DFT results

1. α-cristobalite SiO2(101) with 4.9 F per nm², ligand transfer F* + AlCl2(CH3) → Cl* + AlFCl(CH3), which hands Cl to a top Si atom (originally bonded to 3 O and 1 F), 1.63 nm² cell: RPBE//r²SCAN+rVV10 (remark: r2SCAN+rVV10 missed its lab check on barriers; a higher saddle may lie on the way) ΔE‡ relative to the adsorbed state 1.00 eV, energy of the TS referenced to the separated reactants 1.08 eV, reverse barrier from the adsorbed products -0.01 eV, effective barrier including desorption, defined as the largest rise from any state to a later state 1.09 eV